Calculated properties

When Mg2SSe in P3m1 is calculated with DFT-r2SCAN, the formation energy is -1.57 eV/atom.
When ZrSiO4 in P-3m1 is calculated with DFT-PBEsol, the formation energy is -2.86 eV/atom. As measured, ZrSiO4 (zircon, I41/amd) has a formation enthalpy of -2033.4 kJ/mol.
We ran DFT-PBEsol on layered LiMoO2 in R-3m and found that its formation energy is -1.98 eV/atom.
We ran rev-vdW-DF2 on Sn2Ge2SSe3 in Pm and found that its formation energy is -0.37 eV/atom.
When Hg2TeS in Imma is calculated with DFT-PBE, the formation energy is -0.04 eV/atom.
When O5TaV in No. 25 is calculated with DFT-PBE, the formation energy is -2.53 eV/atom.
When HfSi4Ti3 in No. 26 is calculated with PET-OMAD-S (machine-learned potential), the formation energy is -0.85 eV/atom.
We ran PET-OMat-S (machine-learned potential) on C5Si4Ti in No. 160 and found that its formation energy is -0.19 eV/atom.
When Ta2S5 in Pmmn is calculated with DFT-r2SCAN (remark: doubtful: it includes the strain energy of another functional's geometry), the formation energy is -0.86 eV/atom.
We ran r²SCAN+rVV10 on HfTiVN3 in P-3m1 (P-3m1 order with 0% unlike pairs) (remark: doubtful: it includes the strain energy of another functional's geometry) and found that its formation energy is -1.75 eV/atom.
When GaInN2 in No. 166 is calculated with PET-MAD-S 1.6 (machine-learned potential), the formation energy is -0.02 eV/atom.
When Mn3Fe4Co in C2/m is calculated with DFT (LDA) (remark: doubtful: it includes the strain energy of another functional's geometry), the formation energy is 0.11 eV/atom.